At the r2SCAN+rVV10 level, C10H24N2NiO6 (C2) (at 3 GPa) shows a maximum first-shell Ni–neighbour separation r_max of 2.065 angstrom.
At the r²SCAN level, orthorhombic PdNi3B2 (Fmm2) (uniaxial strain ε = -2% along [100]) shows a maximum first-shell Ni–neighbour separation r_max of 2.221 angstrom and a mean transverse strain ε_trans of 0.609 %.
At the GGA-PBEsol level, monoclinic Fe2Co5Ni5 (C2/m) (ε_biax = -0.5% in the (010) plane) shows a maximum first-shell Ni–neighbour separation r_max of 2.482 angstrom and a strain along the (010) plane normal of 0.587 %.
According to r²SCAN, orthorhombic Nb8Mo6FeNi (Fmmm) (P = 3 GPa) has a maximum first-shell Ni–neighbour separation r_max of 3.195 angstrom and a (V − V0)/V0 of -1.321 %.
According to GGA-PBEsol, MnCoNi2 (Pmmm) (+1.5% biaxial strain in the (001) plane) has a maximum first-shell Ni–neighbour separation r_max of 2.507 angstrom and a strain along the (001) plane normal of -0.832 %.
According to r²SCAN, Ni3B2 (Immm) (+2% uniaxial strain along [001]) has a maximum first-shell Ni–neighbour separation r_max of 2.770 angstrom and a mean transverse strain ε_trans of -0.546 %.
According to r²SCAN, monoclinic Pt2Ni3Al5 (C2/m) (ε_biax = +1.5% in the (001) plane) has a maximum first-shell Ni–neighbour separation r_max of 3.045 angstrom and a strain along the (001) plane normal of -1.132 %.
At the r²SCAN level, orthorhombic NbWRuNi5 (Pmm2) (ε_biax = -3% in the (001) plane) shows a maximum first-shell Ni–neighbour separation r_max of 2.665 angstrom and a strain along the (001) plane normal of 3.640 %.
According to r²SCAN, HfTi2PdNi3P4 (Pm) (at 6 GPa) has a maximum first-shell Ni–neighbour separation r_max of 2.857 angstrom and a (V − V0)/V0 of -3.245 %.
At the r²SCAN level, Ti2Pd3NiGe3 (Amm2) shows a maximum first-shell Ni–neighbour separation r_max of 2.548 angstrom.
According to r²SCAN, orthorhombic NiAl3 (Pmmm) (ε_biax = +1.6% in the (001) plane) has a maximum first-shell Ni–neighbour separation r_max of 2.828 angstrom and a strain along the (001) plane normal of -1.923 %.
At the r²SCAN level, orthorhombic Ru2CoNiSi4 (Cmmm) (ε_biax = +0.5% in the (010) plane) shows a maximum first-shell Ni–neighbour separation r_max of 2.471 angstrom and a strain along the (010) plane normal of -0.691 %.
According to GGA-PBEsol, monoclinic Co4NiCu5 (Cm) (ε_biax = +1.2% in the (100) plane) has a maximum first-shell Ni–neighbour separation r_max of 2.552 angstrom and a strain along the (100) plane normal of -1.030 %.
According to r²SCAN, orthorhombic Ni4B3 has a maximum first-shell Ni–neighbour separation r_max of 2.607 angstrom.
At the r²SCAN level, Pt3Ni2CuAl6 (Cmmm) (-1.5% biaxial strain in the (001) plane) shows a maximum first-shell Ni–neighbour separation r_max of 3.263 angstrom and a strain along the (001) plane normal of 2.791 %.
According to r²SCAN, orthorhombic YNi2Zn (Pmma) has a maximum first-shell Ni–neighbour separation r_max of 2.893 angstrom.
According to r²SCAN, monoclinic PtNiSi2 (Pm) (ε_biax = -0.8% in the (001) plane) has a maximum first-shell Ni–neighbour separation r_max of 2.842 angstrom and a strain along the (001) plane normal of 0.794 %.
According to r²SCAN, monoclinic CoPtNi6Si8 (Pm) (ε_biax = -3% in the (001) plane) has a maximum first-shell Ni–neighbour separation r_max of 2.810 angstrom and a strain along the (001) plane normal of 3.381 %.
At the GGA-PBEsol level, monoclinic Fe2Pt5Ni3 (C2/m) (uniaxial strain ε = +1% along [010]) shows a maximum first-shell Ni–neighbour separation r_max of 2.766 angstrom and a mean transverse strain ε_trans of -0.382 %.
According to GGA-PBEsol, orthorhombic Mn3Ni5 (Cmmm) (uniaxial strain ε = +2% along [010]) has a maximum first-shell Ni–neighbour separation r_max of 2.638 angstrom and a mean transverse strain ε_trans of -0.719 %.
According to r²SCAN, monoclinic Rh4Ni3 (Cm) (P = 7.5 GPa) has a maximum first-shell Ni–neighbour separation r_max of 2.669 angstrom and a (V − V0)/V0 of -2.908 %.
At the r²SCAN level, orthorhombic LaNiSn2 (Cmcm) (ε_biax = -0.8% in the (001) plane) shows a maximum first-shell Ni–neighbour separation r_max of 2.586 angstrom and a strain along the (001) plane normal of 0.621 %.
At the r²SCAN level, δ-NbNi3 (uniaxial strain ε = -1% along [100]) shows a maximum first-shell Ni–neighbour separation r_max of 2.703 angstrom and a mean transverse strain ε_trans of 0.290 %.